Computed values

## gaseous Si(OMe)⁻, triplet, anion of: methoxosilicon
ωB97X-D3(BJ) results
d(Si–O): 1.738 angstrom

## the first intermediate in the aqueous cleavage of the Si-O bond of Si(OSi(OH)3)2(OH)-OSi(OH)3 (a cluster model of SiO2) by acid hydrolysis with H3O⁺, 3 further explicit waters, etchant at 1 mol/L, associative path; at this point: adduct
B3LYP-D4/C-PCM results
Si(central)–O(leaving) bond length: 1.758 angstrom

## the first transition state in the aqueous cleavage of the Si-O bond of Si(OSiH3)F2-OSiH3 (a cluster model of SiO2) by HF with acetic acid, 3 further explicit waters, etchant at 1 mol/L, its parts already together, associative path; at this point: Si-F forms
B3LYP-D4/C-PCM results
Si(central)–O(leaving) bond length: 1.615 angstrom
abs(ν_imag): 148 cm-1
forming Si–F bond distance: 2.189 angstrom
angle θ between the incipient bond and the bond to the leaving group (LG): 83 °

## aqueous Si(OH)3-OSO2OH, before any attack on the bond shown by the dash
B3LYP-D4/C-PCM results
Si(central)–O(leaving) bond length: 1.697 angstrom

## Si(OH)2F-OSiH3 cluster model of SiO2 in the second intermediate state of silicon–oxygen bond scission by H2PO4⁻ in water, 3 further explicit waters, etchant at 1 mol/L, associative path; at this point: adduct
B3LYP-D4/C-PCM results
Si(central)–O(leaving) bond length: 1.962 angstrom

## first transition state in the aqueous cleavage of the Si-O bond of Si(OH)3-OAs(OH)2 (a cluster model of arsenic-doped oxide) by water (helped by H3PO4), 3 further explicit waters, etchant at 1 mol/L, associative path; at this point: Si-O forms
B3LYP-D4/C-PCM results
Si(central)–O(leaving) bond length: 1.654 angstrom
abs(ν_imag): 73 cm-1
forming Si–O bond distance: 2.193 angstrom
angle θ between the incipient bond and the bond to the leaving group (LG): 83 °

## first transition state in the aqueous cleavage of the Si-O bond of Si(OH)3-OH by F⁻ with NH4⁺, 3 further explicit waters, etchant at 1 mol/L, its parts already together, associative path; at this point: Si-F forms
B3LYP-D4/C-PCM results
Si(central)–O(leaving) bond length: 1.660 angstrom
abs(ν_imag): 167 cm-1
forming Si–F bond distance: 2.316 angstrom
angle θ between the incipient bond and the bond to the leaving group (LG): 79 °

## the intermediate in the aqueous cleavage of the Si-O bond of Si-OH at a corner of the cube Si8O12, whose other corners bear H (a cluster model of SiO2) by HF, 3 further explicit waters, etchant at 1 mol/L, associative path; at this point: adduct
B3LYP-D4/C-PCM results
Si(central)–O(leaving) bond length: 1.793 angstrom
Si–F bond distance (new bond): 1.809 angstrom
entering group–reaction centre–leaving group bond angle: 178 °

## first intermediate in the aqueous cleavage of the Si-O bond of Si(OPO(OH)2)(OSiH3)2-OSiH3 (a cluster model of SiO2) by HF, 3 further explicit waters, etchant at 1 mol/L, associative path; at this point: adduct
B3LYP-D4/C-PCM results
Si(central)–O(leaving) bond length: 1.667 angstrom
Si–F bond distance (new bond): 1.746 angstrom
entering group–reaction centre–leaving group bond angle: 90 °

## first transition state in SiO2 etching by aqueous HF with H3O⁺, modeled as Si-O bond breaking in the Si(OH)3-OSiH3 cluster, 3 further explicit waters, etchant at 1 mol/L, its parts already together, associative path; at this point: Si-F forms and H transfer
B3LYP-D4/C-PCM results
Si(central)–O(leaving) bond length: 1.666 angstrom
abs(ν_imag): 147 cm-1
forming Si–F bond distance: 2.071 angstrom
angle θ between the incipient bond and the bond to the leaving group (LG): 178 °

## third intermediate in the aqueous cleavage of the Si-O bond of SiF3-OSiF3 (a cluster model of SiO2) by HF2⁻, 3 further explicit waters, etchant at 1 mol/L, associative path; at this point: adduct
B3LYP-D4/C-PCM results
Si(central)–O(leaving) bond length: 1.667 angstrom

## transition state for Si(CH3)3(OCH3) + Si(OH)(NH2)3 → Si(CH3)3(OSi(NH2)3) + CH3OH in the gas phase, singlet path; second reactant: a molecular model of a silanol on nitride; surface modeled: silicon nitride
ωB97X-D3(BJ) results
length of the breaking Si–O bond: 1.90 angstrom
MBO(Si–O) for the breaking bond: 0.66
length of the breaking H–O bond: 1.36 angstrom
MBO(H–O) for the breaking bond: 0.27
forming Si–O bond length: 1.97 angstrom
BO_Mayer(Si–O) of the forming bond: 0.60